Calculated properties

formula; symmetry; method; result
rhombohedral Ag6TiCl12; R-3; r2SCAN+rVV10; "mean net atomic charge of Ag from Bader analysis 0.73 e; mean net atomic charge of Ti from Bader analysis 2.08 e; mean net atomic charge of Cl from Bader analysis -0.54 e"
C14H18CoN12O8; P-1; r2SCAN+rVV10; "mean net atomic charge of Co from Bader analysis 1.45 e; mean net atomic charge of C from Bader analysis 0.78 e; mean net atomic charge of O from Bader analysis -1.26 e; mean net atomic charge of N from Bader analysis -0.70 e; mean net atomic charge of H from Bader analysis 0.35 e"